Calculated properties

With detailed balance with unit sticking on optB88-vdW//rev-vdW-DF2, we obtain for AlHI₂ on the Al/Cu-terminated (101) facet of the θ phase of CuAl₂ (remark: the same calculation in rev-vdW-DF2 missed its lab check on binding energies) a log10(k_des/s⁻¹) at 200 °C of -1.2, a log10(k_des/s⁻¹) at 300 °C of 1.9 and a log10(k_des/s⁻¹) at 400 °C of 4.0.
With detailed balance with unit sticking on optB88-vdW//rev-vdW-DF2, we obtain for Al(CH₃)₃ on Al-terminated Ni₂Al₃(10-11) (remark: the same calculation in rev-vdW-DF2 missed its lab check on binding energies; some starts fell apart, so it may be short-lived) a log10(k_des/s⁻¹) at 200 °C of 5.7, a log10(k_des/s⁻¹) at 300 °C of 7.8 and a log10(k_des/s⁻¹) at 400 °C of 9.2.
With detailed balance with unit sticking on rev-vdW-DF2, we obtain for the (CH₃)₃CNH₂/Pt(111) adsorption system (remark: this method missed its lab check on binding energies) a log10(k_des/s⁻¹) at 200 °C of 1.5, a log10(k_des/s⁻¹) at 300 °C of 4.2 and a log10(k_des/s⁻¹) at 400 °C of 6.1.
With detailed balance with unit sticking on r2SCAN+rVV10//rev-vdW-DF2, we obtain for Ru(CO)4 adsorbed on Al/Ru-terminated RuAl(110) (remark: the same calculation in rev-vdW-DF2 missed its lab check on binding energies; a bond is so stretched that an adsorbate may be little more than its pieces; a ligand is bound by another atom than usual; the slab's lower magnetic state isn't used) a log10(k_des/s⁻¹) at 200 °C of -45.3, a log10(k_des/s⁻¹) at 300 °C of -33.8 and a log10(k_des/s⁻¹) at 400 °C of -25.7.
Calculations on CH₃OH on Al-terminated NiAl(100) with detailed balance with unit sticking on RPBE//rev-vdW-DF2 (remark: the same calculation in rev-vdW-DF2 missed its lab check on binding energies) yield a log10(k_des/s⁻¹) at 200 °C of 11.3, a log10(k_des/s⁻¹) at 300 °C of 12.1 and a log10(k_des/s⁻¹) at 400 °C of 12.6.
With detailed balance with unit sticking on optB88-vdW//rev-vdW-DF2, we obtain for adsorbed ZrBr₄ on the Al-terminated ZrAl₃(110) slab in the D0₂₃ structure (remark: the same calculation in rev-vdW-DF2 missed its lab check on binding energies) a log10(k_des/s⁻¹) at 200 °C of -8.2, a log10(k_des/s⁻¹) at 300 °C of -3.7 and a log10(k_des/s⁻¹) at 400 °C of -0.6.
Calculations on cyclo[CH2CH2CH2CH2CHCH] adsorbed on Mo/Si-terminated tetragonal MoSi2(110) with detailed balance with unit sticking on r2SCAN+rVV10//rev-vdW-DF2 (remark: the same calculation in rev-vdW-DF2 missed its lab check on binding energies) yield a log10(k_des/s⁻¹) at 200 °C of 2.1, a log10(k_des/s⁻¹) at 300 °C of 4.9 and a log10(k_des/s⁻¹) at 400 °C of 6.8.
Calculations on RhCp(CO)2 adsorbed on Rh(100) with detailed balance with unit sticking on r2SCAN+rVV10//rev-vdW-DF2 (remark: the same calculation in rev-vdW-DF2 missed its lab check on binding energies; an adsorbate's ring lies on the surface, and has nearly left its metal) yield a log10(k_des/s⁻¹) at 200 °C of -32.2, a log10(k_des/s⁻¹) at 300 °C of -23.3 and a log10(k_des/s⁻¹) at 400 °C of -17.1.